Simulation summary

crystal  symmetry  system  measured  theory  remark  result
titanium disulphide (TiS2)  P63/mmc  -  -  r2SCAN+rVV10  doubtful: so small a gap may close between the k-points  median optical transition energy 3.885 eV
wurtzite MgSe  P63mc  -2.25% uniaxial strain along [11-20]  unstrained MgSe (zinc blende, F-43m): band gap 4.05 eV (300 K)  MN15  -  computed band gap 4.72 eV
Cu2TeI6  R-3  -  -  r2SCAN+D3(BJ)  -  computed smallest valence-to-conduction band gap at the same k-point 1.268 eV
NiAgIr6  P4/mmm  -  -  HSE  -  shear sound speed (polycrystalline) 2.524 km/s; Debye temperature derived from elastic moduli 348.1 K
B2SbAs  Cm  ordering with Cm symmetry, 56% of pairs unlike  -  HSE  -  volume per atom 15.6 Å3/atom
Ta2BaS6  C2/m  +2% (100) biaxial strain, out-of-plane dimension fixed  -  HSE  -  average electron effective mass 0.75 mₑ
Sc2PtCoGa4  Amm2  -  -  GGA-PBEsol  -  formation energy -0.73 eV atom⁻¹
Sn6Ag2AuPd  P2  -  -  PET-OMat-S (machine-learned potential)  doubtful: it relaxed to a cell whose proportions differ from the given one's by over 8%  lowest q = 0 optical phonon frequency ν_opt (minus sign if imaginary) 21.90 cm⁻¹
NbHfPb2O6  P4/mmm  -  -  GGA-PBEsol  -  formation energy -2.35 eV atom⁻¹
AuPd2Pt  P4/mmm  -  -  HSE  -  lowest q = 0 optical phonon frequency ν_opt (minus sign if imaginary) 76.02 cm⁻¹
Zr4Ti4Ag3Au  I4mm  -  -  r²SCAN  -  near-Fermi-level density of states (DOS, window half-width ≈ 0.4 eV) 0.805 states/eV per atom
VAu3SSe3  R3m  -  -  MS2  doubtful: it includes the strain energy of another functional's geometry  formation energy -0.17 eV atom⁻¹
lanthanum pyrosilicate (La2Si2O7)  C2/m  -  -  HSE12  doubtful  directional harmonic mean hole mass ⟨1/mh*⟩⁻¹ 1.172 mₑ
Ru5Cr  Cmmm  -  -  MACE-MPA-0 (machine-learned potential)  -  volume per atom 13.7 Å3/atom
carbon bisulfide (CS2)  P42/mnm  +0.75% (001) biaxial strain  -  r2SCAN+rVV10  -  volume per atom 26.3 Å3/atom
Bi2Si3O9  P63/m  uniaxial [1-100] strain of -1.2%  -  GGA-PBEsol  -  average electron effective mass 0.81 mₑ
diplatinum silicide (Pt2Si)  Fm-3m  -  -  PET-OMat-S (machine-learned potential)  without LO-TO splitting  highest phonon wavenumber at q = 0 (without LO–TO splitting) 314 cm⁻¹
Bi2NiRuHf2  I-42d  -  -  LC-ωPBE  -  computed band gap 4.32 eV
BiKSSe  R3m  ordering with R3m symmetry, 50% of pairs unlike  -  r2SCAN-L  doubtful: it includes the strain energy of another functional's geometry  formation energy -0.91 eV atom⁻¹
Al2Mn  P4/mmm  -  -  r²SCAN  doubtful  volume per atom 16.3 Å3/atom
PuO  R-3m  -  -  GGA-PBEsol  -  volume per atom 14.1 Å3/atom
Al6Si5  R-3c  uniaxial [0001] strain of +2%  -  HSE  -  volume per atom 19.3 Å3/atom
NbMnS4  P2/m  constrained to the NbWS4 lattice  -  r2SCAN+D3(BJ)  -  power reflection coefficient at 589 nm 28.72 %; refractive index at 589 nm 2.639; optical constant k at λ = 589 nm 1.252; refractive index at 193 nm 1.618; optical constant k at λ = 193 nm 1.837
HgZn4SeTe4  Cm  -  -  HSE  -  formation energy -0.57 eV atom⁻¹